DFT results

formula	space group	theory	result
tetragonal CaMnO₂	I4₁/amd, #141	PBE	formation enthalpy -2.1 eV/atom
cubic TiSiO₄	F4̄3m, #216	PBE	average electron effective mass 3.78 m_e